Within r²SCAN, Lu16Zr15SiO56 [#8] is found to have a magnetization M of 0.00 μB/atom.